DFT results

## amorphous InGaZnO4 of low density (5.53 g/cm³), Ga atom (bonded to 4 O; 2.54 Å from the defect) at interstitial H (charge -1; as H on metal; nearest metals Ga at 1.5 Å, Ga at 2.5 Å, Ga at 2.6 Å, Zn at 3.2 Å and Ga at 3.4 Å)
DFT (r2SCAN) results
remark: such values missed their lab check; a learned potential made the glass; usually not the lowest form at this charge; includes a lasting rearrangement of the glass; the sign means little, as η is near 1
⁷¹Ga quadrupolar coupling constant C_Q: -19.4 MHz
η (EFG): 0.91

## amorphous In-Ga-Zn oxide (In:Ga:Zn = 3:1:2), Ga atom (bonded to 4 O at 1.83 to 1.90 Å) (the higher in coupling of 2 such), defect-free, quenched sample 7
HSE06 on r2SCAN geometries results
remark: such values missed their lab check; a learned potential made the glass
⁷¹Ga quadrupolar coupling constant C_Q: 19.4 MHz

## amorphous In-Ga-Zn oxide (In:Ga:Zn = 2:1:2), Ga atom (bonded to 4 O at 1.81 to 1.86 Å), defect-free, quenched sample 3
r2SCAN with semicore states results
remark: such values missed their lab check; a learned potential made the glass
⁷¹Ga quadrupolar coupling constant C_Q: -13.0 MHz

## non-crystalline In–Ga–Zn oxide with [In]:[Ga]:[Zn] = 1:1:4, Ga atom (bonded to 4 O at 1.82 to 1.89 Å), quenched sample no. 2, free of defects
HSE06 on r2SCAN geometries results
remark: such values missed their lab check; a learned potential made the glass
⁷¹Ga quadrupolar coupling constant C_Q: 12.1 MHz